First-principles data

At the r2SCAN ΔSCF on r2SCAN+rVV10 geometries level, a surface Al atom (bonded to 3 O, and to C and Al of the adsorbate; 0.4 Å above the adsorbate-free surface's top heavy atom) beside intact adsorbed AlEt3 on bare α-Al2O3(0001) (coverage 0.73 per nm²) (remark: its lab check passed, but had no case like this; its calibration, in a metal, may not carry over; at best metastable, as a reacted form is lower) shows an Al 2p3/2 core-level binding energy (CLBE, from the surface's pre-adsorption vacuum level, aligned to one measured peak) of 78.09 eV.
At the PBEsol ΔSCF on r2SCAN+rVV10 geometries level, a surface Al atom (bonded to 9 Al, and to Zr of the adsorbate; level with the adsorbate-free surface's top heavy atom; one of 2 alike) beside intact adsorbed ZrCl4 on bare Al(111) slab (coverage 0.91 per nm²) (remark: its lab check passed, but had no case like this) shows an Al 2p3/2 binding energy (referenced to the Fermi level, calibrated to one measured line) of 72.49 eV and an Al 2p3/2 relative binding energy (substrate line set to zero) of -0.15 eV.
At the PBEsol ΔSCF on r2SCAN+rVV10 geometries level, a surface Al atom (bonded to 6 Ni and 4 Al, and to O of the adsorbate; 0.1 Å above the adsorbate-free surface's top heavy atom) beside intact adsorbed H2O2 on bare NiAl (110) substrate (coverage 1.08 per nm²) (remark: its lab check passed, but had no case like this; its calibration, in a metal, may not carry over; at best metastable, as a reacted form is lower) shows an Al 2p3/2 binding energy (referenced to the Fermi level, calibrated to one measured line) of 72.77 eV.
At the PBEsol ΔSCF on r2SCAN+rVV10 geometries level, a surface Al atom (bonded to 3 N, and to Cl of the adsorbate; 0.1 Å above the adsorbate-free surface's top heavy atom) beside reacted MoO2Cl2 (split into ClMoO2 (on Al and N) and Cl (on Al)) on bare AlN (10-10) substrate (coverage 1.08 per nm²) (remark: its lab check passed, but had no case like this; its calibration, in a metal, may not carry over; other products may be lower) shows an Al 2p3/2 core-level binding energy (CLBE, from the surface's pre-adsorption vacuum level, aligned to one measured peak) of 77.42 eV.